Simulation summary

Experiment gives ScSi (Cmcm) a density of 3.363 g/cm³ (X-ray). ScSi in Fm-3m was studied in r2SCAN, where its mass density equals 2.96 g/cc, its crystal binding energy relative to isolated atoms equals 4.72 eV atom⁻¹ and its DOS(E_F) equals 0.84 per eV per atom.